First-principles data

carbon substituted for silicon near the interface of SiO2 with the (1-100) face of 4H-SiC, 5.8 Å into the amorphous SiO2 from interface 1, at a site bonded to 4 O by HSE06 hybrid DFT (remark: one site in one model; its depth differs with its charge) => net spin moment (charge state +1) 1 μB, length of the C atom's shortest bond, to O (charge state +1) 1.264 Å, intrinsic atomic orbital (IAO) charge of the C atom (charge state +1) 0.83 e, largest Hirshfeld spin of one atom, on O (charge state +1) 0.87 μB